First-principles data

Formula  System  Functional  Remark  Result
Al2=O• dangling bond near the a-Al2O3/1L MoS2 interface  1.6 Å into the amorphous Al2O3 from interface 1, total charge 0, reaction: O-H + H′2 → O-H′ + HH′  RPBE  one path at one site in one model; an end point may not be fully relaxed; more than one step, with one saddle converged; not checked against measurements  reverse barrier 1.48 eV
acetylacetone (enol) adsorbed on graphite(0001)  intact molecule, surface coverage 0.77 nm^-2  r2SCAN+rVV10  -  E_ads (negative for stable adsorption) -0.62 eV